Computed values

compound; space group; system; theory; result
3C-SiC; F-43m, #216; strained +0.75% in shear between [110] and [001]; PBEsol; "energy relative to the unstrained cell 0.441 meV/atom; shear stress 1.828 GPa"
orthorhombic TlRb2I3; Immm, #71; +1.5% (001) biaxial strain; LDA; "energy relative to the unstrained cell 1.588 meV/atom; mean in-plane stress, positive in tension 0.383 GPa"
hexagonal W2N; P63/mmc, #194; +1.6% (0001) biaxial strain; PET-OMAD-S (machine-learned potential); "energy relative to the unstrained cell 11.08 meV/atom; mean in-plane stress, positive in tension 9.503 GPa"
rhombohedral TiIn2ZnO6; R3, #146; [0001] axis strained uniaxially by -1.5%; r2SCAN; "energy relative to the unstrained cell 1.239 meV/atom; uniaxial stress, positive in tension -2.342 GPa"
wurtz-kesterite ZnCu2SiS4; -; +2.4% (100) biaxial strain; PBEsol; "energy relative to the unstrained cell 8.409 meV/atom; mean in-plane stress, positive in tension 3.135 GPa"
B2S3; Cmc21; +1% uniaxial strain along [100], other dimensions held; PBEsol; "energy relative to the unstrained cell 0.731 meV/atom; uniaxial stress, positive in tension 1.665 GPa"
monoclinic MoSTe; Cm, #8; [010] axis strained uniaxially by -1.5%; PET-OMat-S+D3(BJ) (machine-learned potential); "energy relative to the unstrained cell 2.183 meV/atom; uniaxial stress, positive in tension -2.280 GPa"
monoclinic Zn2Cd4SeS3Te2; C2, #5; ε_biax = -4.5% in the (001) plane, all other strains zero; MACE-MPA-0 (machine-learned potential); "energy relative to the unstrained cell 38.22 meV/atom; mean in-plane stress, positive in tension -5.387 GPa"
orthorhombic Si3C; Pmn21, #31; -1.5% (100) biaxial strain; Tersoff (force field); "energy relative to the unstrained cell 6.860 meV/atom; mean in-plane stress, positive in tension -5.222 GPa"
trigonal PbMg2S3; P-3m1, #164; ε_biax = +2% in the (0001) plane, all other strains zero; PBEsol; "energy relative to the unstrained cell 7.408 meV/atom; mean in-plane stress, positive in tension 2.921 GPa"
tetragonal GaIn2P3; I-4m2, #119; -2.25% (001) biaxial strain; mBEEF; "energy relative to the unstrained cell 9.166 meV/atom; mean in-plane stress, positive in tension -3.065 GPa"
orthorhombic ordered SrAuAs0.75P0.25; Imm2, #44; -0.5% (001) biaxial strain; r2SCAN; "energy relative to the unstrained cell 0.288 meV/atom; mean in-plane stress, positive in tension -0.358 GPa"
hexagonal CaTe; P63/mmc, #194; under uniaxial strain of +1.5% in the [1-100] direction, other dimensions fixed; LDA; "energy relative to the unstrained cell 1.485 meV/atom; uniaxial stress, positive in tension 1.060 GPa"
zinc-blende ZnS; F-43m; -2% uniaxial strain along [001]; PBEsol; "energy relative to the unstrained cell 1.556 meV/atom; uniaxial stress, positive in tension -1.103 GPa"
orthorhombic ordered In0.25Al0.75N; Amm2, #38; under uniaxial strain of -2.4% in the [100] direction, other dimensions fixed; PBEsol; "energy relative to the unstrained cell 7.424 meV/atom; uniaxial stress, positive in tension -8.557 GPa"
tetragonal RbFr2H3; I4/mmm, #139; -1% (100) biaxial strain; SG4; "energy relative to the unstrained cell 0.496 meV/atom; mean in-plane stress, positive in tension -0.218 GPa"